otherwise H-passivated Si(110) surface, reaction Si3H8(g) → Si2H5* + SiH3* (dissociative adsorption) at two bonded surface atoms (bare Si and bare Si), cell cross-section 1.25 nm² parallel to the surface
functional: transition-state theory on r2SCAN+rVV10
remark: this method missed its lab check on barriers; a lower path may exist
log10 of the reaction rate per free site in s⁻¹ from the gas at 1 Torr and 400 °C: 1.5
log10 of the reaction rate per free site in s⁻¹ from the gas at 1 Torr and 600 °C: 1.2
log10 of the reaction rate per free site in s⁻¹ from the gas at 1 Torr and 800 °C: 1.1
log10 of the reaction rate per free site in s⁻¹ from the gas at 1 Torr and 1000 °C: 1.1
log k (base 10, s⁻¹) referenced to the adsorbed state, T = 400 °C: 9.6
log k (base 10, s⁻¹) referenced to the adsorbed state, T = 600 °C: 10.2

Cl-covered Si(001)-2×1, with one C atom just under the site, reaction H2(g) + Cl* → H* + HCl(g) (exchange with a surface group; the two bonds swap partners) at a surface Si atom, cell cross-section 2.36 nm² parallel to the surface
functional: transition-state theory on RPBE//r2SCAN+rVV10
remark: not checked against measurements
log10 of the reaction rate per free site in s⁻¹ from the gas at 1 Torr and 400 °C: -13.1
log10 of the reaction rate per free site in s⁻¹ from the gas at 1 Torr and 600 °C: -9.2
log10 of the reaction rate per free site in s⁻¹ from the gas at 1 Torr and 800 °C: -6.7
log10 of the reaction rate per free site in s⁻¹ from the gas at 1 Torr and 1000 °C: -5.0

β-Si3N4(0001) with 6.0 F and 6.0 NH per nm², etch step (*N)2(*NH)SiF + CHF3(g) → (*N)2SiF2···*NH(CHF2) (CHF3 adding across the Si-N back bond (to *NH)), 1.50 nm² cell
functional: transition-state theory on RPBE//r2SCAN+rVV10
remark: r2SCAN+rVV10 missed its lab check on barriers
log10 of the reaction rate per free site in s⁻¹ from the gas phase at 1 Torr and 25 °C: -76.2
log10 of the reaction rate per free site in s⁻¹ from the gas phase at 1 Torr and 250 °C: -43.4
log10 of the reaction rate per free site in s⁻¹ from the gas phase at 1 Torr and 600 °C: -25.8

Si(001)-(2×1):H, reaction SnH4(g) + H* → SnH3* + H2(g) (exchange with a surface group; the two bonds swap partners) at a surface Ge atom next to Si, cell cross-section 2.36 nm² parallel to the surface
functional: transition-state theory on r2SCAN+rVV10
remark: not checked against measurements
log10 of the reaction rate per free site in s⁻¹ from the gas at 1 Torr and 400 °C: -9.5
log10 of the reaction rate per free site in s⁻¹ from the gas at 1 Torr and 600 °C: -6.5
log10 of the reaction rate per free site in s⁻¹ from the gas at 1 Torr and 800 °C: -4.6
log10 of the reaction rate per free site in s⁻¹ from the gas at 1 Torr and 1000 °C: -3.3
log k (base 10, s⁻¹) referenced to the adsorbed state, T = 400 °C: -1.2

(100) germanium with a 2×1 dimer reconstruction and every dimer atom singly Cl-terminated, etch step (*Ge)2(*GeCl)GeCl + HF(g) → (*Ge)2GeClF + *GeHCl (HF breaking the Ge-Ge dimer bond), computational cell spanning 1.28 nm² in the surface plane
functional: transition-state theory on RPBE//r2SCAN+rVV10
remark: r2SCAN+rVV10 missed its lab check on barriers
log10 of the reaction rate per free site in s⁻¹ from the gas phase at 1 Torr and 25 °C: -26.7
log10 of the reaction rate per free site in s⁻¹ from the gas phase at 1 Torr and 250 °C: -13.9
log10 of the reaction rate per free site in s⁻¹ from the gas phase at 1 Torr and 600 °C: -7.1

hydroxylated (101) face of α-cristobalite (SiO2) bearing 4.9 Q³ silanols per nm², etch step (*O)Si(OH)3 + H2O(g) → *OH + Si(OH)4(g) (H2O breaking the last Si-O back bond; once the site has reacted with 2 H2O), computational cell spanning 1.63 nm² in the surface plane
functional: transition-state theory on RPBE//r2SCAN+rVV10
remark: r2SCAN+rVV10 missed its lab check on barriers; a higher saddle may lie on the way
log10 of the reaction rate per free site in s⁻¹ from the gas phase at 1 Torr and 25 °C: -19.8
log10 of the reaction rate per free site in s⁻¹ from the gas phase at 1 Torr and 250 °C: -10.5
log10 of the reaction rate per free site in s⁻¹ from the gas phase at 1 Torr and 600 °C: -5.5
decadic logarithm of the barrier-crossing rate constant in s⁻¹ from the adsorbed state at 25 °C: -14.4
decadic logarithm of the barrier-crossing rate constant in s⁻¹ from the adsorbed state at 250 °C: -2.6
decadic logarithm of the barrier-crossing rate constant in s⁻¹ from the adsorbed state at 600 °C: 3.6